Within LDA, tetragonal HfO2 in P42/nmc with Y at 3.12% and Gd at 3.12% of the cation sites and O vacancies at 1.56% of the O sites for charge neutrality (zero stress, one Hf30YGdO63 special quasirandom structure (SQS)) (remark: not checked against measurements) is found to have a direction-averaged optical permittivity of 5.17.
(La, Nb)-codoped t-HfO2 (P42/nmc) with dopants on 6.25% and 6.25% of cation sites, respectively (zero stress, one Hf28La2Nb2O64 special quasirandom structure (SQS)) was studied in r²SCAN (remark: not checked against measurements; the tetragonal cell is distorted, and is tetragonal only on average), where its direction-averaged optical permittivity equals 4.79.
Within GGA-PBEsol, the tetragonal (P42/nmc) phase of Hf0.5Zr0.5O2 doped with Ca on 3.12% of cation sites, with 1.56% of the O sites vacant for charge compensation (in-plane cell vectors of the polar phase's (111) plane scaled by 0% biaxial strain, own orientation of lowest energy, one special quasi-random Zr16Hf15CaO63 cell) (remark: not checked against measurements) is found to have a direction-averaged optical permittivity of 5.32.
Within GGA-PBEsol, (Y, Ta)-codoped t-ZrO2 (P42/nmc) with dopants on 6.25% and 6.25% of cation sites, respectively (in-plane cell vectors of the polar phase's (001) plane scaled by -2% biaxial strain, own orientation of lowest energy, one special quasi-random Zr28Y2Ta2O64 cell) (remark: not checked against measurements) is found to have a direction-averaged optical permittivity of 5.55.